DFT results

crystal	space group	theory	static ε_r
monoclinic Ca5CuO6	C2/m	r²SCAN+U, with HSE06's ε∞	21.7
orthorhombic SrZn2O3	Immm	hybrid DFT (HSE06)	24.3
monoclinic SbB3O6	C2	DFT (r2SCAN)	9.6
Cs2SiB4O9	C2	DFT (r2SCAN)	6.7